First-principles data

compound & case & method & remark & total electron-impact ionization cross section at 15 eV [Å²] & total electron-impact ionization cross section at 20 eV [Å²] & total electron-impact ionization cross section at 30 eV [Å²] & total electron-impact ionization cross section at 50 eV [Å²] & total electron-impact ionization cross section at 70 eV [Å²] & total electron-impact ionization cross section at 100 eV [Å²] \\
\hline
gaseous TeF4 & name: tellurium tetrafluoride & binary-encounter-Bethe (BEB) theory on Hartree-Fock orbitals with an ωB97M-V threshold & not checked against measurements & 0.125 & 0.664 & 2.81 & 5.29 & 6.39 & 6.92 \\
gaseous N2F2 & name: difluorodiazene & binary-encounter-Bethe (BEB) theory on Hartree-Fock orbitals with an ωB97M-V threshold & not checked against measurements & 0.0832 & 0.556 & 1.91 & 3.60 & 4.37 & 4.75 \\
gaseous MnF3 & name: manganese trifluoride & binary-encounter-Bethe (BEB) theory on Hartree-Fock orbitals with an ωB97M-V threshold & not checked against measurements; its ionization threshold is unsure; Hartree-Fock's electronic state may differ from DFT's & 0.0375 & 0.506 & 2.17 & 4.08 & 4.97 & 5.49 \\
gaseous BH2F & name: fluoroborane & binary-encounter-Bethe (BEB) theory on Hartree-Fock orbitals with an ωB97M-V threshold & not checked against measurements & 0.185 & 0.673 & 1.82 & 2.90 & 3.26 & 3.34 \\
gaseous B2H6 & name: diborane & binary-encounter-Bethe (BEB) theory on Hartree-Fock orbitals with an ωB97M-V threshold & not checked against measurements & 0.400 & 1.89 & 4.06 & 5.66 & 5.91 & 5.64 \\
gaseous C2F5COF & name: pentafluoropropionyl fluoride & binary-encounter-Bethe (BEB) theory on Hartree-Fock orbitals with an ωB97M-V threshold & not checked against measurements & 0.105 & 0.605 & 3.36 & 7.23 & 9.11 & 10.2 \\
gaseous ClCN & name: cyanogen chloride & binary-encounter-Bethe (BEB) theory on Hartree-Fock orbitals with an ωB97M-V threshold & not checked against measurements & 0.412 & 1.54 & 3.49 & 5.23 & 5.71 & 5.67 \\
gaseous OsF5 & name: osmium pentafluoride & binary-encounter-Bethe (BEB) theory on Hartree-Fock orbitals with an ωB97M-V threshold & not checked against measurements; Hartree-Fock's electronic state may differ from DFT's & 0.0660 & 0.478 & 2.88 & 5.85 & 7.24 & 8.04 \\
gaseous C3F8 & name: octafluoropropane & binary-encounter-Bethe (BEB) theory on Hartree-Fock orbitals with an ωB97M-V threshold & not checked against measurements; its ionization threshold is unsure & 0.0596 & 0.399 & 3.25 & 7.43 & 9.53 & 10.8 \\
gaseous TaF3Cl2 & name: dichlorotrifluorotantalum & binary-encounter-Bethe (BEB) theory on Hartree-Fock orbitals with an ωB97M-V threshold & not checked against measurements; Hartree-Fock's electronic state may differ from DFT's & 0.476 & 2.40 & 6.18 & 9.82 & 11.1 & 11.4 \\
gaseous TaF4Cl & name: chlorotetrafluorotantalum & binary-encounter-Bethe (BEB) theory on Hartree-Fock orbitals with an ωB97M-V threshold & not checked against measurements; Hartree-Fock's electronic state may differ from DFT's & 0.188 & 1.24 & 4.25 & 7.43 & 8.74 & 9.31 \\
gaseous CH2FCN & name: fluoroacetonitrile & binary-encounter-Bethe (BEB) theory on Hartree-Fock orbitals with an ωB97M-V threshold & not checked against measurements; its ionization threshold is unsure & 0.239 & 1.14 & 3.05 & 5.05 & 5.77 & 5.97 \\
gaseous ZrF3(OH) & name: trifluoro(hydroxo)zirconium & binary-encounter-Bethe (BEB) theory on Hartree-Fock orbitals with an ωB97M-V threshold & not checked against measurements; Hartree-Fock's electronic state may differ from DFT's & 0.210 & 1.12 & 3.54 & 6.12 & 7.31 & 7.89 \\
gaseous HfF2Cl2 & name: dichlorodifluorohafnium & binary-encounter-Bethe (BEB) theory on Hartree-Fock orbitals with an ωB97M-V threshold & not checked against measurements; Hartree-Fock's electronic state may differ from DFT's & 0.580 & 2.77 & 6.30 & 9.47 & 10.5 & 10.6 \\